compound & symmetry & case & method & result \\
\hline
Zn4GeSiO8 & I-4 & +1% uniaxial strain along [110] & MACE-MPA-0+D3(BJ) (machine-learned potential) & strain energy 0.375 meV atom⁻¹; σ (uniaxial, tension positive) 1.011 GPa \\
cubic PbSrTi2O6 & Fm-3m, No. 225 & - & DFT (PBEsol) & computed direct band gap 2.006 eV \\